{"compound": "triclinic GaBrF", "space_group": "#2", "method": "r²SCAN+rVV10", "theoretical smallest direct gap [eV]": 3.86}
{"compound": "Ni2FePdO6", "space_group": "R3", "method": "r²SCAN+U", "O 2p orbital occupancy per atom": 5.0, "band center ε_2p − EF of occupied O states [eV]": -3.47}
{"compound": "orthorhombic K₂CaH₃F", "space_group": "#71", "method": "r2SCAN", "conduction-band density-of-states effective mass [m₀]": 1.7, "conduction band effective density of states Nc at 300 K [per cm³]": 5.5e+19, "spacing of the two lowest CBs [eV]": 1.28, "effective mass of holes [m₀]": 2.4, "hole DOS effective mass [m₀]": 4.7, "valence band effective density of states Nv at 300 K [per cm³]": 2.5e+20}
{"compound": "orthorhombic SrCuScTe₂S", "space_group": "#63", "method": "r2SCAN", "effective mass of holes in the a direction [m₀]": 0.21, "effective hole mass parallel to b [m₀]": 0.66, "hole effective mass along c [m₀]": 1.9}